## reaction of H2O2 with Ge(OGeH3)(OH)2–OGeH3 (model compound for GeO2) in water that cleaves the Ge–O linkage but not the reagent's O–O bond, 3 further explicit waters, etchant at 1 mol/L, associative path
PBE0-D3(BJ)/SMD//B3LYP-D4 results
remark: this method missed its lab check; the change with temperature is unreliable
log10 of the Eyring rate per bond in s⁻¹ (80 °C, 1 mol/L of etchant): 2.9

## Cl-doped GaN (P63mc, 1.39% of N sites substituted, 6.1×10²⁰ cm⁻³), periodic array of neutral dopants, at the undoped r2SCAN lattice, no spin-orbit coupling
TASK on r²SCAN geometries results
remark: not checked against measurements
dopant scattering potential for electrons (rms matrix element times cell volume, between states 0.40 Å⁻¹ apart and 0.65 eV from the band edge): 160 eV Å³

## hydroxylated α-cristobalite SiO2(101) with 4.9 single silanols per nm², reaction O-Mn(C5H5)* + H2O → O-Mn(OH)* + CpH (co-reactant's ligand exchange; following O-H* + MnCp2 → O-Mn(C5H5)* + CpH; the grafted Mn is bonded to one O and one OH of the surface), 1.63 nm² cell
transition-state theory on HSE06-D3(BJ)//r²SCAN+rVV10 results
remark: r2SCAN+rVV10 missed its lab check on barriers; a lower path may exist; the products lie above the transition state; the reference surface isn't in its lowest form; the reference surface relaxed to a lower form
log10 of the rate constant of crossing the barrier in s⁻¹ (from the adsorbed state, 300 °C): 7.3
log10 of the rate constant of crossing the barrier in s⁻¹ (from the adsorbed state, 400 °C): 8.1

## CN on the Al/Co-terminated (110) surface of CoAl at an initial I coverage of 3.3 atoms nm⁻², 0.91 nm² cell
rev-vdW-DF2 results
remark: this method missed its lab check on clean surfaces
formation energy (against CH4(g), NH3(g) and H2(g)): 1.46 eV
change in adsorption energy from the clean surface (positive if weaker): -0.17 eV

## silicon, O_i-In_Si complex, net spin 0 μB at charge +1 and 1 μB at charge 0
HISS results
mass-weighted displacement ΔQ between the charge states (+1/0): 3.24 amu^½ Å
largest displacement of an atom between the charge states (+1/0): 0.27 Å

## clean Co(0001), ordered monolayer of the carboxylic acid C11H5F17O2 (R-COOH → RCOO* + ½ H2, R = 1H,1H,2H,2H-perfluorodecyl)
BEEF-vdW on rev-vdW-DF2 geometries results
remark: not checked against measurements; a small difference, which magnifies errors
reaction energy per added molecule (on going from 2.72 to 3.17 per nm², negative if favourable): -2.1 eV
reaction energy per added molecule (on going from 3.17 to 3.81 per nm², negative if favourable): -1.3 eV

## gas-phase reaction SiH2I2 + HBr → SiH2BrI + HI
ωB97M-V//ωB97X-D3(BJ) results
remark: this method missed its lab check on activation energies
activation enthalpy at 298 K (from separated reactants, singlet path): 144.8 kJ/mol

## gas-phase dissociative electron attachment e⁻ + Ni(dmae)2 → Ni(dmae)⁻ + dmae, dmae: 2-dimethylaminoethoxo
ωB97M-V//ωB97X-D3(BJ) results
remark: not checked against measurements; a ground state's spin is unsure
thermochemical threshold energy at 0 K: 4.22 eV

## β-Si3N4(0001) with surface densities of 6.0 nm⁻² for OH and 6.0 nm⁻² for NH, band of the bend of OH bonded to Si (4 modes per cell) at the reacting site before the step O-H* + Hf(NMe2)4 → O-Hf(NMe2)3* + HNMe2, 1.5 nm² cell
PBEsol results
remark: not checked against measurements; rough, from few k-points
infrared intensity (per cell, summed over both in-plane directions): 330 km/mol

## amorphous In-Ga oxide (In:Ga = 3:1), O atom (bonded to 4 In at 2.05 to 2.51 Å), defect-free, quenched sample 7
HSE06 on r²SCAN geometries results
remark: such values missed their lab check; a learned potential made the glass
quadrupole coupling C_Q of ¹⁷O: -1.76 MHz

## indium nitride, point defect Zr_In, charge +1, no free-carrier scattering, 1e20 defects/cm³, averaged over directions
PBEsol (partly with r²SCAN force constants) + T-matrix and Boltzmann transport results
remark: the same calculation in r2SCAN missed its lab check on dopants that give free carriers; the defect's scattering is probably a little low; the host's gap nearly or wholly closes in this functional
reduction of the lattice thermal conductivity at 300 K: 29 %
added thermal resistivity at 300 K: 3.6 m K/kW

## amorphous Ga-Zn-O with Ga:Zn = 2:1, O atom (bonded to 3 Ga at 1.84 to 1.89 Å) (the higher in coupling of 2 such), defect-free, quenched sample 3
r2SCAN results
remark: such values missed their lab check; a learned potential made the glass
quadrupole coupling C_Q of ¹⁷O: 5.85 MHz
field-gradient asymmetry η: 0.11

## reaction Ni(CH2CHCH2)(Cp)* → Ni(Cp)* + CH2CHCH2* on Al/Ni-terminated NiAl(110) precovered with 4.3 C2H5 per nm², 0.94 nm² cell
harmonic transition-state theory on rev-vdW-DF2 results
remark: this method missed its lab check on clean surfaces' barriers; the layer rearranges into a higher form than its reference, and a lower one may exist; DFT didn't follow the whole path; may be too fast, as any rise to the separated fragments isn't counted
log10 of the forward rate constant in s⁻¹ (200 °C): -6.4
log10 of the forward rate constant in s⁻¹ (300 °C): -3.2
log10 of the forward rate constant in s⁻¹ (400 °C): -0.9
log10 of the reaction probability per collision from the gas (300 °C, if the layer doesn't block it): -17.0

## zinc-blende SiGe, V_Si-B_Si complex, an ordered alloy, net spin 1 μB at charge -2 and 0 μB at charge -3
HSE06 + one-dimensional multiphonon theory results
remark: the spin is unsure; the same atoms are lower as another defect; the pair isn't bound at some charges; such values missed their lab check badly, and real capture can be far faster
direct multiphonon capture cross-section at 300 K (electron capture at charge -2): 5.8e-18 cm²
direct multiphonon capture cross-section at 150 K (electron capture at charge -2): 7.2e-19 cm²
direct multiphonon capture cross-section at 450 K (electron capture at charge -2): 1.3e-17 cm²
direct multiphonon capture coefficient at 300 K (electron capture at charge -2): 1.2e-10 cm³/s
activation energy of the capture cross-section near 300 K (electron capture at charge -2): 0.06 eV

## In/Lu co-doped rocksalt AlN with 4.17% In and 4.17% Lu on the cation sites, stress-free, one quasi-random Al44In2Lu2N48 cell
r²SCAN+rVV10 results
remark: this method missed its lab check
energy relative to the wurtzite phase: 351.8 meV per formula unit

## amorphous In-Ga-O with In:Ga = 1:2, O atom (bonded to 3 In and 1 Ga; to 2 In and 2 Ga without the defect; 3.55 Å from the defect) at an O vacancy (charge 0; the missing O was bonded to 3 Ga; nearest metals Ga at 1.6 Å, Ga at 2.0 Å, Ga at 2.1 Å, In at 3.3 Å and Ga at 3.4 Å)
r2SCAN results
remark: such values missed their lab check; a learned potential made the glass; includes a lasting rearrangement of the glass
quadrupole coupling C_Q of ¹⁷O: 2.57 MHz
field-gradient asymmetry η: 0.58